Simulation summary

compound & case & method & remark & result \\
\hline
single gas-phase pair of neutral Ar and Sb atoms & lowest electronic state found, head-on collision, by centre-of-mass energy & scalar-relativistic PBE0 & not checked against measurements & closest-approach distance at 1 eV 2.644 Å; closest-approach distance at 3 eV 2.157 Å; closest-approach distance at 10 eV 1.756 Å; closest-approach distance at 30 eV 1.454 Å; closest-approach distance at 100 eV 1.129 Å; closest-approach distance at 300 eV 0.843 Å \\
Ia-3 phase of In2O3 with fluorine incorporated at 2.08% of its oxygen sites (9.5×10²⁰ dopants per cm³) & periodic array of neutral dopants, at the undoped r2SCAN lattice, no spin-orbit coupling & TASK on r²SCAN geometries & not checked against measurements & dopant-induced VB edge shift (host-core reference) -0.029 eV; unfolded spectral weight of the valence band maximum 97 %; F character of the VBM 0.0 %; ΔE_CBM (doped minus undoped, host cores aligned) -0.108 eV; Bloch character retained by the conduction band edge 99 %; F-projected weight of the conduction-band edge 0.4 % \\
SiO2 (amorphous, dried, strained and exposed Si, free OH: 1.4/nm²) & C atom (in C5H5Mg; bonded to H, 2 C and Mg; one of 5 alike) of reacted MgCp2 (split into C5H5Mg (on O) and C5H5 (on Si)), coverage 0.69 per nm² & r²SCAN on r²SCAN+rVV10 geometries & one small patch, and a learned potential made the glass; the surface is metastable, as it has a lower form; other products may be lower & net Bader charge of the carbon atom in the ground state -0.24 e; Bader charge on C in the core-hole state, including the charge of the hole -1.28 e; gain in QTAIM electron population of the adsorbate due to the core hole (exaggerates the charge transfer) 0.07 \\
the gas-phase reaction cyclo[C(CH3)CH2CH2CH2CH2CH] → cyclo[C(CH3)CHCH2CH2CH2CH] + H & - & a collision-limit estimate on CCSD(T)//PBE0-D3(BJ) with Lindemann falloff & not checked against measurements & upper bound on the rate constant as log10(k/s⁻¹), 300 °C, 100 Pa N2 -14.9 \\